Mg2Bi2S4BrCl (Cm) by B3LYP+SOC (remark: without LO-TO splitting) → highest-frequency Γ mode without LO–TO splitting 315 1/cm
ordered ZnI0.5Br1.5 (P-4m2) by PBEsol (remark: without LO-TO splitting) → highest-frequency Γ mode without LO–TO splitting 152 1/cm
Ba3Lu4O9 (R32) by SevenNet-l3i5 (machine-learned potential) (remark: without LO-TO splitting) → highest-frequency Γ mode without LO–TO splitting 670 1/cm
Ti2CoAl8 (P4/mmm) by EAM (force field) (remark: without LO-TO splitting) → highest-frequency Γ mode without LO–TO splitting 298 1/cm
ZrMn2O6 (P-31m) by MACE-MPA-0 (machine-learned potential) (remark: not the ground state; without LO-TO splitting) → highest-frequency Γ mode without LO–TO splitting 676 1/cm
Pb3SeTe2 (P-3m1) by LDA (remark: without LO-TO splitting) → highest-frequency Γ mode without LO–TO splitting 134 1/cm
In2PdNi (P4/mmm), +2.25% shear strain between [001] and [100] by r2SCAN (remark: without LO-TO splitting) → highest-frequency Γ mode without LO–TO splitting 193 1/cm
Y6BiO12 (R-3), -4.5% biaxial strain in the (11-20) plane, other dimensions held by MACE-MPA-0 (machine-learned potential) (remark: without LO-TO splitting) → highest-frequency Γ mode without LO–TO splitting 684 1/cm
Ba2Sb2O5 (P2_1/c) by PBEsol (remark: without LO-TO splitting) → highest-frequency Γ mode without LO–TO splitting 628 1/cm
SrLi2PtPb (I4mm) by MACE-MPA-0 (machine-learned potential) (remark: without LO-TO splitting) → highest-frequency Γ mode without LO–TO splitting 323 1/cm
hexagonal yttrium disilicide by PBEsol+U (remark: without LO-TO splitting) → highest-frequency Γ mode without LO–TO splitting 418 1/cm
SrHfN2 (P4/nmm) by PET-OMat-S (machine-learned potential) (remark: without LO-TO splitting) → highest-frequency Γ mode without LO–TO splitting 723 1/cm
CoPd3 (P4/mmm), +2% biaxial strain in the (001) plane, other dimensions held by MEAM (force field) (remark: without LO-TO splitting) → highest-frequency Γ mode without LO–TO splitting 278 1/cm
Cu2CdSiS2Se2 (Fmm2) by SevenNet-l3i5 (machine-learned potential) (remark: without LO-TO splitting) → highest-frequency Γ mode without LO–TO splitting 442 1/cm
PdNiGeSi (Pmc2_1) by PBEsol (remark: without LO-TO splitting) → highest-frequency Γ mode without LO–TO splitting 372 1/cm
MgTi2W (P4/mmm) by r2SCAN (remark: without LO-TO splitting) → highest-frequency Γ mode without LO–TO splitting 293 1/cm